Computed values

Q: What does r²SCAN give for the calcium copper fluoride Ca₂CuF₆ in Cmce, No. 64?
A: The site moments (Cu) is 0.77 μB.

Task: estimate the r²SCAN result for intermetallic Nb₁₂VAl₃ in Pmmm, No. 47.
Answer: site moments (V) 0.95 μB

Q: What does r2SCAN+U give for the potassium copper scandium fluoride KCuScF₆ in C2, No. 5?
A: The site moments (Cu) is 0.81 μB.

Q: What does r²SCAN give for Y3Mn2Co7 in R-3m?
A: The site moments (Mn) is 3.38 μB.

Task: estimate the r²SCAN result for the yttrium silver fluoride YAg₂F₆ in C2/m, No. 12.
Answer: site moments (Ag) 0.32 μB

Q: What does r²SCAN give for intermetallic NiPt₂Zn in I4/mmm, No. 139?
A: The site moments (Ni) is 1.04 μB and the site moments (Pt) is 0.20 μB.

Task: estimate the r²SCAN result for the sodium thallium plutonium fluoride Na₂TlPuF₆ in R3, No. 146.
Answer: site moments (Pu) 4.37 μB

Task: estimate the r2SCAN+rVV10 result for C₁₆H₁₆CuN₂S₄ in P2₁/c, No. 14.
Answer: site moments (Cu) 0.41 μB

Q: What does r²SCAN give for the iron chromium telluride FeCr₂Te₄ in C2/m, No. 12?
A: The site moments (Fe) is 3.23 μB and the site moments (Cr) is 3.28 μB.

Task: estimate the r2SCAN+U result for Rb2UBrCl6 in P1.
Answer: site moments (U) 1.13 μB

Task: estimate the r²SCAN result for Sc8ZnC4 in C2/m.
Answer: site moments (Zn) -0.07 μB

Task: estimate the r²SCAN result for intermetallic MnFeNi₄ in C2/m, No. 12.
Answer: site moments (Mn) 3.50 μB and site moments (Fe) 3.06 μB

Q: What does r²SCAN give for the silver tin fluoride Ag₂SnF₇ in C2/c, No. 15?
A: The site moments (Ag) is 0.33 μB.

Task: estimate the r²SCAN result for La2Ni3RuAs4 in P-4m2.
Answer: site moments (Ru) 0.36 μB

Q: What does r²SCAN give for the iron silicide Fe₁₃Si₃ in Pm3̄m, No. 221?
A: The site moments (Si) is -0.10 μB.

Task: estimate the r2SCAN+U result for Mn₄O₇F in P1, No. 1.
Answer: site moments (F) 0.04 μB

Q: What does r²SCAN give for intermetallic ScNbCoRu in P4mm, No. 99?
A: The site moments (Sc) is -0.09 μB, the site moments (Nb) is -0.03 μB, the site moments (Co) is 1.51 μB and the site moments (Ru) is 0.05 μB.

Q: What does r2SCAN+U give for the potassium thallium nickel fluoride K₃Tl₃NiF₈ in R3̄m, No. 166?
A: The site moments (Ni) is 1.76 μB.

Q: What does r2SCAN+U give for the francium copper nickel fluoride FrCuNiF₆ in Imma, No. 74?
A: The site moments (Cu) is 1.17 μB and the site moments (Ni) is -1.63 μB.

Q: What does r²SCAN give for intermetallic MgPd₃ in P6₃/mmc, No. 194?
A: The site moments (Pd) is 0.06 μB.

Task: estimate the r²SCAN result for intermetallic MnNi₄Pt₄ in I4/mmm, No. 139.
Answer: site moments (Mn) 3.69 μB, site moments (Ni) 0.91 μB and site moments (Pt) 0.30 μB

Task: estimate the r²SCAN result for the lithium neptunium sulfide Li₇NpS₆ in R3, No. 146.
Answer: site moments (Np) 2.34 μB

Task: estimate the r²SCAN result for the lithium cerium hafnium selenide Li₂CeHfSe₄ in P2/m, No. 10.
Answer: site moments (Ce) 1.03 μB and site moments (Hf) 0.05 μB

Task: estimate the r2SCAN+U result for Rb₂PuSi₃O₉ in P6₃/m, No. 176.
Answer: site moments (Pu) 3.57 μB